DFT results

compound; symmetry; functional; result; experimental value
ZrTi2O6; Pnma; r2SCAN+U; calculated least direct gap 3.52 eV; -
tetragonal Lu2MoO5; No. 83; HSE06; calculated least direct gap 1.51 eV; -
K2GaAlS4; I-4; HSE06; calculated least direct gap 4.28 eV; -
Lu2Zn2O5; R-3m; r2SCAN; calculated least direct gap 1.77 eV; -
tetragonal Tl2Ba2GeSe5; No. 140; r2SCAN; calculated least direct gap 0.16 eV; -
LaAgMgSe3; P63/mmc; r2SCAN+rVV10; calculated least direct gap 0.77 eV; -
orthorhombic Tl2TiO5; No. 62; HSE06; "calculated least direct gap 1.92 eV; calculated band gap with spin-orbit coupling 1.91 eV; density 8.77 g/cm³; energy above competing phases -1 meV/atom"; -
monoclinic CuCo3O4; No. 5; r2SCAN+U; calculated least direct gap 0.93 eV; -
SbB2O3F3; Cm; HSE06; calculated least direct gap 5.73 eV; -
monoclinic Sr2ZnI6; No. 12; r2SCAN; calculated least direct gap 2.85 eV; -
lammerite (copper arsenate); -; PBE0; "calculated least direct gap 4.65 eV; density 5.18 g/cm³; energy above competing phases 6 meV/atom"; density = 5.18 g/cm³ (lammerite)
CdAlGeAs3; Pc; r2SCAN+rVV10; calculated least direct gap 0.92 eV; -
hexagonal perovskite Ba3LaRu2O9; -; HSE06; calculated least direct gap 1.78 eV; -
tetragonal cesium selenide (Cs2Se); No. 136; HSE06; calculated least direct gap 1.91 eV; -
Mg2VO3; P-3m1; r2SCANh; "calculated least direct gap 3.34 eV; density 4.33 g/cm³; energy above competing phases -11 meV/atom"; -
InTaF8; P-3c1; r2SCAN+rVV10; calculated least direct gap 5.80 eV; -